reaction Cu(hfac)(cod)* + O* → Cu(cyclo[CH2CH2CHCHCH2CHCHCH])(hfac)* + OH* on Cu(111), cod: 1,5-cyclooctadiene, hfac: hexafluoroacetylacetonate / rev-vdW-DF2 (remark: this method puts whole depositions too far uphill) / reaction energy (each species adsorbed separately): -0.13 eV
monoclinic ZrO2 [P21/c], C on O's site next to Ca on Zr's site, charge +4, at a 3-fold site of O, C1 symmetry, atom: the defect's C, with 3 O and 3 Zr as neighbours / DFT (r2SCAN) / single-atom (Einstein) wavenumber (stiffest axis, with all other atoms held): 1328 cm-1 / single-atom (Einstein) wavenumber (middle axis, with all other atoms held): 1253 cm-1 / single-atom (Einstein) wavenumber (softest axis, with all other atoms held): 733 cm-1
monoclinic gallium oxide, Ca at the Ga position complexed with Zn at the Ga position (Ca(Ga)–Zn(Ga)), charge -1, spin 1/2, on the Ga site with 4 O at a mean 1.84 Å and the Ga site with 6 O at a mean 2.00 Å, about C1 symmetry, nucleus: Zn with 4 O at 1.88 to 1.97 Å, part of the defect, 1.97 Å from the atom with the most spin / hybrid DFT (HSE06) (remark: the isotropic part lacks core polarization) / isotropic ⁶⁷Zn hyperfine coupling a: -13.8 MHz / axial ⁶⁷Zn hyperfine coupling b (A∥ = a + 2b): -1.69 MHz
slab of Ge(111) whose top-layer atoms are each capped with one H, etch step (*Ge)GeCl3 + HF(g) + H2O(g) → *GeH + GeCl3F(g) + H2O(g) (HF breaking the last Ge-Ge back bond, with H2O as the proton's relay), simulation cell of 1.25 nm² / HSE06-D3(BJ)//r2SCAN+rVV10 (remark: its k-points omit Γ, so the gap may be too wide) / lowest unoccupied level of the slab (after the step, with any gaseous product gone, relative to vacuum): -3.04 eV
W substituting for Co at the Σ5 (310)[001] symmetric tilt grain boundary in fluorite CoSi2, 1.12 solute atoms per nm² / DFT (PBEsol) (remark: not checked against measurements; a lower structure may exist; a lower, rearranged form isn't counted) / segregation energy from the same sort of site in bulk CoSi2 (negative if bound) (most stable site): -2.13 eV
amorphous SiO2 terminated by -OSi(CH₃)₃ at 2.1 nm⁻² and -OH at 2.1 nm⁻², etch step (*O)3Si(OH) + HF(g) + NH3(g) → (*O)2SiF(OH) + *OH + NH3(g) (HF breaking the Si-O back bond, with NH3 as the proton's relay), Si site with initial Si-O bond lengths of 1.60, 1.61, 1.62 and 1.65 Å, cleavage of the 1.61 Å bond, 1.45 nm² surface cell / r2SCAN+rVV10 (remark: one patch of a glass that a learned potential made; one site of one small amorphous model) / length of the new Si-F bond in the product: 1.60 Å / length of the new O-H bond in the product: 0.96 Å
initially bare amorphous HfO2, then modified (O replaced by 2 F: 2.5 per nm²), recoil ejection of HfF from the surface, kick along the outward normal to the group HfF as a whole, which has 2 Hf-O and 2 Hf-F bonds to the surface and whose Hf lies 1.83 Å below the highest atom, 1.19 nm² cell at 0 K, one trajectory after a recoil of 17.18 eV / r2SCAN molecular dynamics (remark: a learned potential made the glass) / angle of its flight from the normal (as the HfF3O comes clear): 18 degrees / kinetic energy of its lateral motion (as the HfF3O comes clear): 0.31 eV / kinetic energy of its rotation and vibration (as the HfF3O comes clear): 2.05 eV / kinetic energy of the slab (as the HfF3O comes clear): 1.18 eV / largest displacement in the slab (as the HfF3O comes clear): 0.48 Å
B_i at the CoSi2(111)/Ru(0001) CSL interface (Si-terminated CoSi2), one solute per 0.86 nm² of interface, lattice-matched at 7:13 surface cells with a 5.2° twist, mismatch strain of 2% and 2% taken up by Ru / RPBE (remark: not checked against measurements; an idealized interface, with no sites tried inside the Ru; it's nearly two separate defects in one place; it has slipped into the other material's first layer) / segregation energy from its most stable form, which pushes one Co off its site into an interstice, in bulk CoSi2 (negative if bound) (most stable site): -1.25 eV
AlEt3 adsorbed on Si(100)-(2×1), with one F on each dimer atom, 0.85 intact molecules per nm² / r2SCAN+rVV10 (remark: at best metastable, as a reacted form is lower in r2SCAN+rVV10) / net Bader charge on the adsorbate: 0.10 e / vacuum level shift on adsorption: -0.04 eV
bixbyite In2O3 [Ia-3], Mo on In's site, C2-symmetric In site, charge +2, 1 unpaired electron, no free-carrier scattering / r2SCAN + T-matrix and Boltzmann transport (remark: this method missed its lab check on dopants that give free carriers; the defect's scattering is probably a little low; leaves out scattering by the defect's spin or reorientation) / threshold defect concentration (lowering the lattice thermal conductivity at 300 K by 10%): 9.9e+19 cm⁻³
F-precovered Rh(111) (11.9 F per nm²) with adsorbed CH3O, in-plane cell area 1.01 nm² / optB88-vdW//rev-vdW-DF2 (remark: the same calculation in rev-vdW-DF2 missed its lab check on clean surfaces) / formation energy (against CH4(g), H2O(g) and H2(g)): 0.87 eV / change in adsorption energy from the clean surface (positive if weaker): 0.11 eV
β-Si3N4(0001) with surface Si-H and NH densities of 6.0 and 6.0 nm⁻², etch step (*N)2(*NH)SiH + HCl(g) → (*N)(*NH)SiHCl + *NH (HCl breaking the Si-N back bond (to *N)), simulation cell of 1.50 nm² / r2SCAN+rVV10 / change in the cell's outward dipole (with the products adsorbed, from the surface before the step): -0.39 e Å
zinc-blende GaAs [F-43m], Si on As's site next to Zn on Ga's site, charge -1, spin 1/2, about C3v symmetry, nucleus: As with 4 Ga at 2.45 to 2.46 Å, 8.05 Å from the atom with the most spin, mean of 3 alike / r2SCAN on HSE06 geometries / quadrupole coupling eQVzz/h of ⁷⁵As: -3.38 MHz / net spin on the atom (in its Voronoi cell): 0.013 electrons
bilayer of HfSSe (S-Hf-Se from the bottom) on GaSe with its upper layer shifted 7/12 of the cell's long diagonal from AbbA AcB stacking, notation read upward, anions as capital letters, coherently strained to a shared lattice, AbbA-BaC at 1/3 / r2SCAN+rVV10 (remark: not checked against measurements) / energy relative to AbbA BaC stacking: 0.14 meV per unit cell / interlayer spacing between the facing atomic planes: 3.224 Å / electrostatic potential step (vacuum above minus below): -83.7 mV
GaSb (gallium antimonide), interstitial Ag (Ag(i)) / r2SCAN+rVV10 with HSE06 band edges (remark: a lower state may be missing) / highest stable charge: 1 e / lowest stable charge: 0.00 e
4H-silicon carbide, Be at the Si position complexed with Sc at the Si position (Be(Si)–Sc(Si)), 4H polytype, charge 0, spin 1/2, on the quasi-cubic site of Si and the quasi-cubic site of Si, about C1 symmetry, nucleus: C with 4 Si at 1.88 to 1.89 Å, 2.88 Å from the atom with the most spin / hybrid DFT (HSE06) / isotropic ¹³C hyperfine coupling a: 12.9 MHz / axial ¹³C hyperfine coupling b (A∥ = a + 2b): 3.67 MHz / net spin on the atom (in its Voronoi cell): 0.034 electrons / net s spin on the atom (in its PAW sphere): 0.002 electrons / net p spin on the atom (in its PAW sphere): 0.019 electrons
Ta(110) (clean), band of the skeletal bend at CH bonded to two C and Ru (the lower in wavenumber of 2 such; 2 modes per cell) at the reacting site after the step RuCp2 → Ru(C5H5)* + C5H5*, in-plane cell area of 1.2 nm² / DFT (PBEsol) (remark: not checked against measurements; the product may have lower forms) / infrared intensity (per cell, field normal to the surface): 0.0 km/mol
c-[C(CHO)CHCHCHCH]* + O* → c-[C(CO)CHCHCHCH]* + OH* on Ir(100) / harmonic transition-state theory on rev-vdW-DF2 (remark: this method missed its lab check on barriers) / log10 of the forward rate constant in s⁻¹ (200 °C, per site at unit coverages): 6.4 / log10 of the forward rate constant in s⁻¹ (300 °C, per site at unit coverages): 7.5 / log10 of the forward rate constant in s⁻¹ (400 °C, per site at unit coverages): 8.3 / log10 of the backward rate constant in s⁻¹ (300 °C, per site at unit coverages): 5.3
missing O atom near the interface of noncrystalline SiO2 with the β-Ga2O3(010) surface, 1.5 Å into the amorphous SiO2 from interface 1, at a site bonded to 2 Si, Fermi level at the VBM of β-Ga2O3, against O2 molecules / HISS (remark: one site in one model; not checked against measurements) / formation energy (charge 0): 5.84 eV
antiparallel bilayer of Sb2Te3 in AbCaB BaCbA stacking, site order: bottom to top, uppercase = anion / rev-vdW-DF2 (remark: not checked against measurements; sensitive to the choice of valence shells) / energy relative to AbCaB CbAcB stacking: 155.96 meV per unit cell / interlayer spacing between the facing atomic planes: 3.856 Å
MoH2Cp2 adsorbed on Si-terminated tetragonal MoSi2(112) precovered with 4.8 CH3 per nm², in-plane cell area 1.65 nm² / rev-vdW-DF2 (remark: a rough estimate, and no saddle) / energy to press the molecule through the layer, relative to the gas: 0.30 eV
gaseous CrOCl3, name: trichlorooxochromium / binary-encounter-Bethe (BEB) theory on G0W0 levels//ωB97X-D3(BJ) (remark: not checked against measurements) / peak total electron-impact ionization cross section: 14.4 Å² / electron energy at the peak of the ionization cross section: 78 eV
C-type yttrium oxide, Al at the Y position complexed with Ca at the Y position (Al(Y)–Ca(Y)), charge 0, spin 1/2, on the Y site with 6 O at a mean 2.28 Å and the Y site with 6 O at a mean 2.28 Å, about C1 symmetry, nucleus: Y with 6 O at 2.24 to 2.35 Å, 5.0 Å from the atom with the most spin / PBEsol on HSE06 geometries (remark: a lower, rearranged state exists; the isotropic part lacks core polarization) / isotropic ⁸⁹Y hyperfine coupling a: 0.18 MHz / axial ⁸⁹Y hyperfine coupling b (A∥ = a + 2b): -0.74 MHz
Ge4SeS3 [P-1, No. 2], Mg at the Ge position (Mg(Ge)), ordered-alloy cell, site 2i, S coordination number 3, mean interatomic distance to these S atoms 2.44 Å / hybrid DFT (HSE06) / distance from the Mg atom to its nearest neighbour, S (charge 0): 2.45 Å / displacement of the Mg atom from the lattice site (charge 0): 0.47 Å
a-In–Ga–Zn–O with cation ratio In:Ga:Zn = 1:1:2, O atom (neighbours Ga at 1.80 Å (which has 4 O), Ga at 1.87 Å (4 O), In at 2.13 Å (6 O); 2.96 Å from the defect) at an O vacancy holding one H (charge +1; as H on metal; the missing O was bonded to 1 Ga and 3 Zn; nearest metals Zn at 1.8 Å, Zn at 1.8 Å, Zn at 2.2 Å, Ga at 2.7 Å and Zn at 3.3 Å) / LAK on r2SCAN geometries (remark: such values missed their lab check; a learned potential made the glass) / quadrupole coupling C_Q of ¹⁷O: 5.19 MHz / field-gradient asymmetry η: 0.49
otherwise uncovered (10-10) surface of AlN, reaction GaCl3(g) + NH2* → NH(GaCl2)* + HCl(g) (exchange with a surface group; the two bonds swap partners) at a surface Al atom, next to an H-covered N atom, in-plane cell area 1.23 nm² / r2SCAN+rVV10 (remark: not checked against measurements; the products lie above the transition state; the reference surface relaxed to a lower form; the saddle covers only part of the step; the surface rearranged as it relaxed) / activation barrier (from the adsorbed state): 2.35 eV / transition-state energy (relative to the separated reactants): -1.48 eV / overall barrier (largest rise from any state to a later one, desorption included): 3.07 eV
a-In–Ga–Zn–O with cation ratio In:Ga:Zn = 3:1:1, O atom (bonded to 1 In and 2 Ga at 1.81 to 2.17 Å), melt-quench model no. 7, without defects / LAK on r2SCAN geometries (remark: such values missed their lab check; a learned potential made the glass) / quadrupole coupling C_Q of ¹⁷O: 4.45 MHz
Pt (platinum) [Fm-3m, No. 225], Nb_Pt at the 60° 1/2⟨110⟩ dislocation, b = 1/2⟨110⟩, ξ ∥ ⟨110⟩, (111) glide plane, defect repeated periodically every 8.3 Å along the line / r2SCAN on PBEsol geometries (remark: this method missed its lab check in other metals) / binding energy to the dislocation (positive if they attract): 0.08 eV
InP (indium phosphide), Sn at the In position complexed with interstitial H (Sn(In)–H(i)), most favourable atomic arrangement for each defect charge / DFT (r2SCAN) / relaxation volume (charge 0): 9.3 Å³ / slope of the formation energy with tensile biaxial strain in the (001) plane (charge 0): -36 meV/% / slope of the formation energy with tensile strain under uniaxial stress along [110] (charge 0, minimum over orientations): -38 meV/% / slope of the formation energy with tensile strain under uniaxial stress along [110] (charge 0, maximum over orientations): 2 meV/%
excess Ag atom in non-crystalline Si3N4, charge state -1, averaged over the lowest-energy site in each cell / DFT (r2SCAN) (remark: this method missed its lab check; a learned potential made the glass; the guest binds to a flaw of the glass in some cells) / distance from Ag to its nearest atom: 2.20 Å
a-GaZnO (Ga:Zn = 1:5), O atom (of a hydroxyl; neighbours Zn at 2.03 Å (which has 4 O), Zn at 2.07 Å (5 O), Zn at 2.24 Å (4 O); H at 0.993 Å; 0.99 Å from the defect) at interstitial H (charge -1; as a hydroxyl; nearest metals Zn at 2.2 Å, Zn at 2.3 Å, Zn at 2.3 Å, Zn at 2.4 Å and Zn at 2.5 Å) / HSE06 ΔSCF on r2SCAN geometries (remark: a learned potential made the glass; it may ionize in a larger cell; metals trap two of the electrons, and in HSE06 such forms are almost never as stable as charge +1; without the cell's charged background, about 0.2 eV higher per unit of positive charge) / core-level O 1s binding-energy shift (relative to its element's mean in the defect-free film): 0.72 eV
gas-phase dissociative electron attachment e⁻ + La(NEtMe)2(OH) → La(NEtMe)(OH)⁻ + NEtMe / r2SCAN-D4//ωB97X-D3(BJ) (remark: not checked against measurements) / thermochemical threshold energy at 0 K: 2.68 eV